First-principles data

Sc2ZrNiCu2Al3 (space group Amm2) was studied in PBEsol+DMFT, where its largest lasting moment of a d shell in the paramagnet equals 0.028 μB, its largest instantaneous moment of a d shell equals 0.970 μB and its mass enhancement of the quasiparticles equals 1.020.

CsCrTe2 (space group #160) ((0001) in-plane biaxial strain of +0.5%) was studied in PBEsol+DMFT, where its largest lasting moment of a d shell in the paramagnet equals 3.403 μB and its largest instantaneous moment of a d shell equals 3.598 μB.